First-principles data

| Crystal | System | Theory | Remark | Shift in adsorption energy vs. the clean surface (positive if weaker) [eV] |
|---|---|---|---|---|
| HI on I-precovered Mo(321) (5.4 I/nm²) | A = 1.11 nm² | RPBE//rev-vdW-DF2 | the same calculation in rev-vdW-DF2 missed its lab check on clean surfaces; it binds differently on the clean surface | 0.58 |
| adsorbed CO2 on Ir(211) with preadsorbed CO at 9.1 per nm² | A = 1.09 nm² | optB88-vdW//rev-vdW-DF2 | the same calculation in rev-vdW-DF2 missed its lab check on clean surfaces; it binds differently on the clean surface | 0.33 |
| Rh(cyclo[C(CH2)CHCHCHCH]) adsorbed on Rh(211) precovered with 5.6 O per nm² | 1.07 nm² cell | RPBE//rev-vdW-DF2 | the same calculation in rev-vdW-DF2 missed its lab check on clean surfaces; an adsorbate's ring lies on the surface, and has nearly left its metal; the search may have missed a lower arrangement of the layer; it binds differently on the clean surface | 0.59 |
| AlCl3 adsorbed on Al/Ni-terminated NiAl(110) precovered with 1.2 iPr-amd per nm² | 1.64 nm² cell, iPr-amd: N,N'-diisopropylacetamidinate | r2SCAN+rVV10//rev-vdW-DF2 | the same calculation in rev-vdW-DF2 missed its lab check on clean surfaces; the clean surface's cell may differ in width | -0.07 |
| SiH2Cl2 adsorbed on Ru/Si-terminated CsCl-type RuSi(110) precovered with 16.5 Ru per nm² | 0.97 nm² cell | r2SCAN+rVV10//rev-vdW-DF2 | the same calculation in rev-vdW-DF2 missed its lab check on clean surfaces; the program warned about an electronic state; an adsorbed state may be short-lived; it may split as it lands; it binds differently on the clean surface | 0.72 |
| SiHCl3 on Ni-terminated δ-Ni2Si(100) (b < a < c setting) with 5.7 Cl nm⁻² preadsorbed | A = 1.05 nm² | optB88-vdW//rev-vdW-DF2 | the same calculation in rev-vdW-DF2 missed its lab check on clean surfaces; an adsorbed state may be short-lived; it may split as it lands | 0.58 |
| Co(EtCp)2 adsorbed on Si-terminated CoSi2(111) precovered with 2.0 (EtCp) per nm² | A = 1.49 nm² | r2SCAN+rVV10//rev-vdW-DF2 | the same calculation in rev-vdW-DF2 missed its lab check on clean surfaces; includes a transfer of charge that depends on the cell, and is probably overstated; the search may have missed a lower arrangement of the layer | 0.95 |
| adsorbed AlH3(N(CH3)3) on CoAl(110) with mixed Al/Co termination and a precoverage of 3.3 PF3 per nm² | A = 0.91 nm² | optB88-vdW//rev-vdW-DF2 | the same calculation in rev-vdW-DF2 missed its lab check on clean surfaces; it may split as it lands | -0.08 |